r2SCAN predicts that an added Mo atom in a-GeS2 (charge +4 e, most stable site in each amorphous cell, cell-averaged) (remark: this method missed its lab check; a learned potential made the glass; the guest binds to a flaw of the glass in some cells) has a distance from Mo to its nearest atom of 2.12 Å. r2SCAN on HSE06 geometries predicts that the Ge_Al–O_i complex in α-Al2O3 (space group R-3c) (charge 0, spin 1/2, about C1 symmetry, nucleus: O with 3 Al at 1.83 to 2.03 Å and 1 Ge at 1.88 Å, 3.89 Å from the atom with the most spin) (remark: this charge is never the stable one; in a test radical the isotropic part was over 25% off the all-electron value) has an isotropic ¹⁷O hyperfine coupling a of -25.4 MHz and an axial ¹⁷O hyperfine coupling b (A∥ = a + 2b) of -6.72 MHz. r2SCAN+rVV10 predicts that polar orthorhombic (Pca21) Hf0.5Zr0.5O2 with La on 6.25% of the cation sites, compensating vacancies on 1.56% of the O sites and uncompensated vacancies on 1.56% of the O sites (stress-free, one quasi-random Hf15Zr15La2O62 cell) has a mean polar displacement of the anions from their fluorite sites of 0.277 Å. r2SCAN predicts that a Ga atom (neighbours O at 1.87, 1.87, 1.94, 1.99 and 2.07 Å; nearest metal In at 3.20 Å) in a-In-Ga-O (cation ratio In:Ga = 3:1) (sample 5, generated by quenching, no defect introduced) (remark: not checked against measurements; a learned potential made the glass) has an initial-state Ga 1s binding-energy shift (relative to its element's mean in the defect-free film) of 0.21 eV. HSE06 on r2SCAN geometries gives an O atom (bonded to 1 In and 3 Zn; 3.50 Å from the defect) at an O vacancy holding one H (charge -1; as H on metal; the missing O was bonded to 1 In, 1 Ga and 1 Zn; nearest metals Zn at 1.7 Å, Ga at 1.7 Å, In at 2.3 Å, In at 2.8 Å and Zn at 3.2 Å) in amorphous In-Ga-Zn oxide (In:Ga:Zn = 2:1:3) (remark: such values missed their lab check; a learned potential made the glass; it may ionize in a larger cell; metals trap two of the electrons, and in HSE06 such forms are almost never as stable as charge +1) a quadrupole coupling C_Q of ¹⁷O of -2.47 MHz. rev-vdW-DF2 predicts that HCOOH adsorbed on PF3-precovered Ir(111) with 2.9 PF3 per nm² (A = 1.03 nm²) has a shortest bond from adsorbate O to surface Ir of 2.18 Å, a longest O-C bond length within the adsorbate of 1.30 Å, a C-H bond length within the adsorbate of 1.10 Å and a O-H bond length within the adsorbate of 1.02 Å. r2SCAN+rVV10 predicts that the etch step CH2F2(g) → CH2F (on 1 La and 1 O) + F (on 3 La), with the surface's La-O formed (CH2F2 breaking its C-F bond) on bare (0001) surface of hexagonal La2O3 (in-plane cell area of 1.20 nm²) has a F-C distance at the transition state (a bond that the reaction breaks) of 1.94 Å and a lower bound on the transition state's imaginary frequency of 624 cm-1. PBEsol ΔSCF on HSE06 geometries gives an O atom (bonded to 3 Zr at 2.04 to 2.23 Å; 2.0 Å from the defect's centre; 1.0 Å into the amorphous ZrO2 from the interface) at an O vacancy (charge +2; 1.8 Å into the amorphous ZrO2 from the interface) in a stack of amorphous Al2O3 with an amorphous ZrO2 overlayer (remark: atoms' shifts narrowly missed their lab check; one small model of the interface; includes a wider rearrangement of the stack) a core-level O 1s binding-energy shift (relative to the mean line inside the amorphous ZrO2 without the defect) of 0.61 eV, an initial-state part of the O 1s shift (relative to the mean line inside the amorphous ZrO2 without the defect) of 0.54 eV and a final-state (screening) part of the O 1s shift (relative to the mean line inside the amorphous ZrO2 without the defect) of 0.07 eV. PBEsol on rescaled r2SCAN geometries predicts that a freestanding (01-12) thin film (t = 1.48 nm) of Al3Pt2 (space group P-3m1) (number of atomic layers N = 21) has a density of states at the Fermi level of 0.308 states/(eV atom). r2SCAN+rVV10 predicts that the reaction Mg(C5H5)2(g) + H* → MgC5H5* + C5H6(g) (exchange with a surface group; the molecule's C atom bonds to the surface group's H atom, and the rest of the molecule stays on the surface) at a surface N atom on H-covered AlN(000-1) (H on three top atoms in four, 1.00 nm² cell) (remark: not checked against measurements) has an adsorption energy before reaction (negative if bound) of -0.97 eV, a reaction energy (from the separated reactants to the adsorbed products, before desorption) of -0.59 eV and a desorption energy of the gaseous product of 0.61 eV. HSE06 predicts that the carbon interstitial (C_i) in the vicinity of the Al2O3–4H-SiC(0001) interface (depth 0.6 Å in the amorphous Al2O3 from interface 2 with the C-face (000-1) 4H-SiC, bonds to 1 C and 1 O when charged +2, to 1 Al, 1 C and 1 O when charged -4) (remark: one site in one model; this method missed its lab check) has an isotropic C-13 hyperfine coupling of the atom with the most spin (charge state +1) of 328.8 MHz. HSE06 predicts that Vac_Te in zinc-blende TeZn (ground-state configuration in each charge state) (remark: not checked against measurements) has a lowest principal value of the elastic dipole (positive if it expands the crystal) (charge 0) of -8.4 eV, a middle principal value of the elastic dipole (positive if it expands the crystal) (charge 0) of -1.9 eV and a highest principal value of the elastic dipole (positive if it expands the crystal) (charge 0) of -1.0 eV. r2SCAN molecular dynamics predicts that the recoil ejection of H from the surface of H-passivated Si(100)-2×1 (one H on every dimer atom) after an uptake of 0.8 HF/nm² (PKA: H with 1 H–Si bond to the surface, depth from topmost atom: 0.01 Å, E_PKA = 3.705 eV, direction: outward normal, cell: 1.18 nm², temperature: 0 K, one trajectory) has a rise of the H (at 2.13 fs) of 0.53 Å, a rise of the H (at 4.93 fs) of 1.05 Å, a rise of the H (at 9.13 fs) of 1.56 Å and a rise of the H (at 15.16 fs) of 2.05 Å. dielectric-dependent r2SCAN hybrid on r2SCAN geometries predicts that manganese replacing germanium at the Shockley partial of 30° character in Ge (space group Fd-3m) (Burgers vector 1/6⟨112⟩, line along ⟨110⟩, glide plane (111), core structure: glide set, with its core atoms paired along the line, one defect per 16.1 Å of line) (remark: the same calculation in r2SCAN missed its lab check in Si; an electronic state is unsure) has a binding energy to the dislocation (positive if they attract, Fermi level at mid-gap, charge -1 at the core and -2 in the bulk) of 1.01 eV. HSE06 ΔSCF on r2SCAN+rVV10 geometries predicts that an I atom (bonded to Hf of the surface) of intact adsorbed SiI4 on OH-terminated m-HfO2(-111) (terminal OH: 2.3 nm⁻², bridging OH: 2.3 nm⁻²) (coverage = 0.76/nm2) (remark: its lab check passed, but had no case like this; partly dissociated, with a bond stretched by over 18%; at best metastable, as a reacted form is lower) has a core-level I 3d5/2 binding energy (from the vacuum level of the adsorbate-free surface, calibrated to one measured line) of 624.04 eV. r2SCAN gives W substituting for Al at the RuAl(110)/Ta-terminated WC-type TaN(0001) coincidence interface (area per solute 1.51 nm², supercell with 6:10 surface cells, rotation angle 24.7°, in-plane strains in TaN of 1.6% and -0.5%) (remark: this method missed its lab check; an idealized interface, with no sites tried inside the TaN; its electronic state is unsure; the host has moments that may be an artifact; the conductor would break within itself first) a Rice-Wang change in the work of separation per solute atom (negative if embrittling) (solute on the RuAl fracture surface) of -0.26 eV and a change in the work of separation per area (solute on the RuAl fracture surface) of -0.03 J/m².